DFT results

CoZrScSi₂ (space group C2/m) | HSE06 | N(E) within ~0.2 eV of E_F 0.305 states/eV per atom
double perovskite PtNiLa₂O₆ (010) surface, 5.7 Å thin film | HSE06 | electron affinity χ 4.72 eV
NiCoLa₂O₅ (space group P1̄) | PBEsol | magnetic moment 0.21 μ_B/atom
AlIn₄AsSb₄ (space group P1), Mg substitutional on In (site 2 of 4), sublattice concentration 1/12 | PBEsol (remark: doubtful) | substitutional energy 0.03 eV
Pb₃Sr₅O₈ (space group Imm2) | rev-vdW-DF2 | calculated electronic band gap 1.37 eV
WCo₂Ge₂ (space group Fmmm) | PBEsol+DMFT | maximum PM-phase persistent d-shell moment 0.193 μ_B | largest instantaneous d-electron local moment 1.367 μ_B | quasiparticle mass renormalisation 1.272
NiAs-type AlP, neutral H interstitial defect, 48-site supercell, μ_P at the P-rich limit | r2SCAN | formation enthalpy 0.91 eV
ordered TaW₀.₇₅Mo₀.₂₅ (space group Pmmm), Hf substitutional on Ta (next to 4 Mo and 4 W), sublattice concentration 1/16 | r2SCAN | substitutional energy 0.68 eV
In₄Ir₄CaSr (space group Cmmm) | r2SCAN | R at 589 nm 56.79 % | 589 nm refractive index 2.835 | extinction coefficient k at 589 nm 3.397 | 193 nm refractive index 1.426 | extinction coefficient k at 193 nm 1.717
NiRh₃ (100) surface (space group I4/mmm), 3.7 Å thin film | PBEsol | average nearest-neighbour interatomic distance 2.491 angstrom | extent of the slab's atomic coordinates along the surface normal 1.765 angstrom | shortest interatomic contact 2.486 angstrom
Sn₄MnTe₅ (110) surface (space group I4), 20.7 Å thin film | HSE12s (remark: not the ground state) | largest local magnetic moment (spin contribution) 4.742 μ_B
ordered In₀.₅Ga₀.₅Sn (space group P4/mmm), Zn substitutional on Ga, sublattice concentration 1/8 | MS1 (remark: doubtful: it includes the strain energy of another functional's geometry) | substitutional energy 0.61 eV
Hf₄S₄SeTe₃ (space group P3m1), O substitutional on S (site 2 of 4), sublattice concentration 1/12 | mBEEF | N(E) within ~0.4 eV of E_F 0.225 states/eV per atom
Bi₂Mg₆N (111) surface (space group Fm3̄m), 5.2 Å thin film | PBEsol | surface energy per unit area 0.65 J/m2
ordered Ga₀.₃₇₅Al₀.₆₂₅As (space group Pm), neutral As-on-Ga antisite defect (site 2 of 3), 64 atoms per supercell | HSE06 | calculated width of the largest electronic gap close to E_F 0.972 eV | calculated electronic gap between occupied and empty levels 0.972 eV
Sc₅CN₄ (space group I4/m), neutral vacancy on the Sc sublattice (next to 2 C and 4 N), 30 atoms per supercell | MS2 | N(E) within ~0.4 eV of E_F 0.344 states/eV per atom
Al₅Cu, (110)-cut slab, ~9 Å slab cut parallel to {111} of the cubic parent structure, with In occupying the outermost Al sites | HSE06 (remark: doubtful) | N(E) within ~0.2 eV of E_F 0.312 states/eV per atom
GaS (space group R3̄m), Be substitutional on S, sublattice concentration 1/14 | PET-MAD-S 1.6+D3(BJ) (machine-learned potential) | substitutional energy 4.78 eV
WCaO₄ (space group C2/c), Hf substitutional on Ca, sublattice concentration 1/4 | r2SCAN+D3(BJ) | total magnetic moment per cell 2 μ_B | largest local magnetic moment (spin contribution) 0.479 μ_B
YSc6InN8 (space group C2/m) | r2SCAN | cell parameter a 10.24 angstrom | b lattice parameter 4.589 angstrom | lattice constant c 9.116 angstrom
Zr₄BN₂ (space group Cmcm) | MGGAC | N(E) within ~0.4 eV of E_F 0.376 states/eV per atom
TiHfSc₃N₄ (space group C2/m) | HSE06 | average volume per atom 12.3 Å3/atom
In₈PCAs₆ (space group P1), near configuration | HSE06 | calculated width of the largest electronic gap close to E_F 0.453 eV | calculated electronic gap between occupied and empty levels 0.000 eV
InHf₃P (space group Cmcm) | r2SCAN | N(E) within ~0.4 eV of E_F 0.595 states/eV per atom